Computed values

Compound & System & Theory & Remark & ¹⁷O NMR quadrupolar coupling parameter C_Q [MHz] & EFG tensor asymmetry \\
\hline
amorphous In-Zn-O with In:Zn = 5:1 & O atom (of a hydroxyl; neighbours In at 2.18 Å (which has 6 O), In at 2.19 Å (5 O), In at 2.32 Å (6 O); H at 0.983 Å; 0.98 Å from the defect) at interstitial H (charge +1; as a hydroxyl; nearest metals Zn at 2.3 Å, In at 2.4 Å, In at 2.4 Å, In at 2.6 Å and In at 3.7 Å) & LAK on r²SCAN geometries & such values missed their lab check; a learned potential made the glass & -4.81 & 0.49 \\